When Sc₃PTe₂ (I4/mmm, tetragonal) is calculated with TM, the E_f is -1.33 eV atom⁻¹.